formula & space group & case & method & remark & result \\
\hline
LaPdSn & Pnma & interstitial H & r2SCAN & - & binding energy of one added H atom 0.29 eV; volume that one added H atom takes up 2.1 Å³; change of the cell's net moment with one H atom added 0.00 μB \\
Ga2 Pd2 Pr1 & P4/nmm, no. 129 & interstitial H atom (H$_\text{i}$) & r2SCAN & 4f moments left out & binding energy of one added H atom -0.06 eV; volume that one added H atom takes up 2.6 Å³; change of the cell's net moment with one H atom added 0.00 μB \\
Bi7 Te9 Y8 & P$\bar{4}$m2, no. 115 & interstitial H atom (H$_\text{i}$) & r²SCAN+rVV10 & - & binding energy of one added H atom -0.83 eV; volume that one added H atom takes up 5.3 Å³; change of the cell's net moment with one H atom added 0.00 μB \\
Co5 Ga1 Mn6 & Cmmm, no. 65 & interstitial H atom (H$_\text{i}$) & r2SCAN & - & binding energy of one added H atom 0.16 eV; volume that one added H atom takes up 4.4 Å³ \\
WC-type TaN & - & interstitial H atom (H$_\text{i}$) & r2SCAN & - & binding energy of one added H atom -1.08 eV; volume that one added H atom takes up 2.5 Å³; change of the cell's net moment with one H atom added 0.00 μB \\
Ba3 N39 Na6 Zr26 & P3, no. 143 & interstitial H atom (H$_\text{i}$) & r2SCAN & - & binding energy of one added H atom 1.75 eV; volume that one added H atom takes up -0.4 Å³ \\
Mo1 N2 & P$\bar{6}$m2, no. 187 & interstitial H atom (H$_\text{i}$) & r2SCAN & may include the filling of a band & binding energy of one added H atom -2.84 eV \\
ErLuNi & Pnma & interstitial H & r2SCAN & 4f moments left out & binding energy of one added H atom 0.85 eV; volume that one added H atom takes up 2.1 Å³; change of the cell's net moment with one H atom added 0.00 μB \\
LiMgAs & F-43m & interstitial H & r2SCAN & - & binding energy of one added H atom -1.75 eV; volume that one added H atom takes up 2.7 Å³; change of the cell's net moment with one H atom added 0.97 μB \\
Ca6 Ni16 Si7 & Fm$\bar{3}$m, no. 225 & interstitial H atom (H$_\text{i}$) & r2SCAN & - & binding energy of one added H atom 1.41 eV; volume that one added H atom takes up -2.2 Å³; change of the cell's net moment with one H atom added -0.83 μB \\
InGaN2 & I-42d & interstitial H & r2SCAN & may include the filling of a band & binding energy of one added H atom -1.42 eV \\
Hf1 N3 Ti2 & Immm, no. 71 & interstitial H atom (H$_\text{i}$) & r2SCAN & - & binding energy of one added H atom -2.01 eV; volume that one added H atom takes up 2.6 Å³; change of the cell's net moment with one H atom added 0.00 μB \\
Be1 Cu11 In1 Mg2 Sn5 Te20 & I$\bar{4}$, no. 82 & interstitial H atom (H$_\text{i}$) & r²SCAN+rVV10 & - & binding energy of one added H atom -1.12 eV; volume that one added H atom takes up 14.7 Å³ \\
Hf3N4 & C2/m & interstitial H & r2SCAN & may include the filling of a band & binding energy of one added H atom -0.30 eV \\
LaAuAl3 & I4mm & interstitial H & r2SCAN & - & binding energy of one added H atom -0.15 eV; volume that one added H atom takes up 2.0 Å³; change of the cell's net moment with one H atom added 0.00 μB \\
Be16 Pd3 Zn5 & P$\bar{4}$3m, no. 215 & interstitial H atom (H$_\text{i}$) & r2SCAN & - & binding energy of one added H atom -1.28 eV; volume that one added H atom takes up 4.8 Å³ \\
B3 Os2 & P6$_{3}$/mmc, no. 194 & interstitial H atom (H$_\text{i}$) & r2SCAN & - & binding energy of one added H atom -1.90 eV \\
Ga2 Mg1 N2 & P6$_{3}$/mmc, no. 194 & interstitial H atom (H$_\text{i}$) & r2SCAN & - & binding energy of one added H atom -1.78 eV; volume that one added H atom takes up 1.5 Å³; change of the cell's net moment with one H atom added 1 μB \\
Lu6 Ni3 Zn2 & I4/mmm, no. 139 & interstitial H atom (H$_\text{i}$) & r2SCAN & - & binding energy of one added H atom 1.08 eV; volume that one added H atom takes up 1.2 Å³; change of the cell's net moment with one H atom added -0.57 μB \\
H12 Pd4 Sr3 & Im$\bar{3}$m, no. 229 & H self-interstitial (H$_\text{i}$) & r2SCAN & - & binding energy of one added H atom -0.65 eV; volume that one added H atom takes up 7.6 Å³; change of the cell's net moment with one H atom added 0.00 μB \\
Ni1 Sc4 Si8 & Pmm2, no. 25 & interstitial H atom (H$_\text{i}$) & r2SCAN & - & binding energy of one added H atom -0.11 eV; volume that one added H atom takes up 5.3 Å³; change of the cell's net moment with one H atom added 0.00 μB \\
Al1 In1 La2 O6 & P2$_{1}$/c, no. 14 & interstitial H atom (H$_\text{i}$) & r2SCAN & - & binding energy of one added H atom -3.03 eV; volume that one added H atom takes up 12.5 Å³; change of the cell's net moment with one H atom added 1 μB \\
MgAl2SnN4 & I-4 & interstitial H & r2SCAN & - & binding energy of one added H atom -1.94 eV; volume that one added H atom takes up 7.3 Å³; change of the cell's net moment with one H atom added 1 μB \\
In1 N3 Zr2 & R$\bar{3}$m, no. 166 & interstitial H atom (H$_\text{i}$) & r2SCAN & - & binding energy of one added H atom -0.30 eV; volume that one added H atom takes up 8.7 Å³; change of the cell's net moment with one H atom added 0.00 μB \\